DFT results

the gas-phase ion-pair formation e⁻ + CoOF2 → CoF2⁺ + O⁻ + e⁻ was studied in B2GP-PLYP-D3(BJ)//ωB97X-D3(BJ) (remark: not checked against measurements), where its thermodynamic threshold energy at 0 K equals 12.38 eV.

the electron-induced dipolar dissociation of gaseous SiBrI₂ into I⁻ and SiBrI⁺ was studied in ωB97M-V//ωB97X-D3(BJ) (remark: not checked against measurements), where its thermodynamic threshold energy at 0 K equals 7.38 eV.

Within CCSD(T)//ωB97X-D3(BJ), Cd–Cl bond cleavage on electron attachment to gas-phase CdCl giving Cl⁻ and neutral Cd (remark: not checked against measurements) is found to have a thermodynamic threshold energy at 0 K of -1.72 eV.

dissociative electron attachment to gas-phase CuHF yielding CuF⁻ + H was studied in CCSD(T)//ωB97X-D3(BJ) (remark: not checked against measurements), where its thermodynamic threshold energy at 0 K equals 0.59 eV.

the gas-phase dissociative ionization e⁻ + Nb(vinyl)Cl4 → Nb(vinyl)Cl3⁺ (rearranged) + Cl + 2 e⁻ was studied in ωB97M-V//ωB97X-D3(BJ) (remark: not checked against measurements), where its thermodynamic threshold energy at 0 K equals 10.38 eV.

the gas-phase dissociative ionization e⁻ + TaCl3(NH2) → TaCl3 + NH2⁺ + 2 e⁻ was studied in PBE0-D3(BJ)//ωB97X-D3(BJ) (remark: not checked against measurements; a ground state's spin is unsure), where its thermodynamic threshold energy at 0 K equals 15.18 eV.

Within ωB97M-V//ωB97X-D3(BJ), dissociative electron ionisation of an isolated Ru(OAc)₃ molecule into Ru(OAc)₂⁺, neutral OAc and 2 outgoing electrons (remark: not checked against measurements) is found to have a thermodynamic threshold energy at 0 K of 11.36 eV.

the gas-phase dissociative electron attachment e⁻ + PCl2(NEt2) → PCl(NEt2) + Cl⁻ was studied in ωB97M-V//ωB97X-D3(BJ) (remark: not checked against measurements), where its thermodynamic threshold energy at 0 K equals -0.01 eV.

Within PBE0-D3(BJ)//ωB97X-D3(BJ), the gas-phase dissociative ionization e⁻ + SiMe2I → SiMe2 + I⁺ + 2 e⁻ (remark: not checked against measurements) is found to have a thermodynamic threshold energy at 0 K of 12.96 eV.

dissociative electron attachment to gas-phase OsO₃F yielding OsO₂F⁻ + O was studied in B2GP-PLYP-D3(BJ)//ωB97X-D3(BJ) (remark: not checked against measurements), where its thermodynamic threshold energy at 0 K equals 1.37 eV.

Within B2GP-PLYP-D3(BJ)//ωB97X-D3(BJ), the gas-phase dissociative ionization e⁻ + ScCl2(OEt) → ScCl(OEt)⁺ + Cl + 2 e⁻ (remark: not checked against measurements) is found to have a thermodynamic threshold energy at 0 K of 11.55 eV.

Within CCSD(T)//ωB97X-D3(BJ), the gas-phase dissociative electron attachment e⁻ + AlMe(NEtMe) → Al(NEtMe) + CH3⁻ (remark: not checked against measurements) is found to have a thermodynamic threshold energy at 0 K of 1.58 eV.

the gas-phase dissociative electron attachment e⁻ + GeMeBr3 → GeMeBr2⁻ + Br was studied in r2SCAN-D4//ωB97X-D3(BJ) (remark: not checked against measurements), where its thermodynamic threshold energy at 0 K equals 0.45 eV.

Within ωB97M-V//ωB97X-D3(BJ), the dissociative attachment process e + AlHCl → H⁻ + AlCl in the gas phase (remark: not checked against measurements) is found to have a thermodynamic threshold energy at 0 K of 0.58 eV.

the dissociative attachment process e + GeH₂(C₂H₄) → H⁻ + GeH(C₂H₄) in the gas phase was studied in CCSD(T)//ωB97X-D3(BJ) (remark: not checked against measurements), where its thermodynamic threshold energy at 0 K equals 2.21 eV.

Within B2GP-PLYP-D3(BJ)//ωB97X-D3(BJ), dissociative ionization of gas-phase IrF₃ by electron impact to give IrF₂⁺ + F + 2e⁻ (remark: not checked against measurements) is found to have a thermodynamic threshold energy at 0 K of 13.60 eV.

Within r2SCAN-D4//ωB97X-D3(BJ), the gas-phase ion-pair formation e⁻ + RuCpMe(CO)2 → RuCpMe(CO)⁻ + CO⁺ + e⁻ (remark: not checked against measurements) is found to have a thermodynamic threshold energy at 0 K of 14.80 eV.

dissociative ionization of gaseous MnOCl into MnO + Cl⁺ + 2 e⁻ by electron impact was studied in PBE0-D3(BJ)//ωB97X-D3(BJ) (remark: not checked against measurements), where its thermodynamic threshold energy at 0 K equals 16.69 eV.

Within CCSD(T)//ωB97X-D3(BJ), the gas-phase ion-pair formation e⁻ + CH3CHF2 → CH3CHF⁺ + F⁻ + e⁻ (parent molecule: 1,1-difluoroethane) (remark: not checked against measurements) is found to have a thermodynamic threshold energy at 0 K of 9.72 eV.

the electron-induced dipolar dissociation of gaseous ReOCl into Cl⁻ and ReO⁺ was studied in PBE0-D3(BJ)//ωB97X-D3(BJ) (remark: not checked against measurements; a ground state's spin is unsure), where its thermodynamic threshold energy at 0 K equals 9.64 eV.

the gas-phase dissociative ionization e⁻ + CHFCl2 → CHCl2 + F⁺ + 2 e⁻ was studied in PBE0-D3(BJ)//ωB97X-D3(BJ), where its thermodynamic threshold energy at 0 K equals 21.91 eV.

Within CCSD(T)//ωB97X-D3(BJ), the gas-phase ion-pair formation e⁻ + GaMeBr2 → GaBr2⁻ + CH3⁺ + e⁻ (remark: not checked against measurements) is found to have a thermodynamic threshold energy at 0 K of 9.80 eV.

the gas-phase dissociative electron attachment e⁻ + PMe2(iPr) → PMe2 + iPr⁻ was studied in CCSD(T)//ωB97X-D3(BJ) (remark: not checked against measurements), where its thermodynamic threshold energy at 0 K equals 3.18 eV.

Within B2GP-PLYP-D3(BJ)//ωB97X-D3(BJ), the gas-phase dissociative ionization e⁻ + SiH2(NEtMe) → SiH2⁺ + NEtMe + 2 e⁻ (remark: not checked against measurements) is found to have a thermodynamic threshold energy at 0 K of 11.92 eV.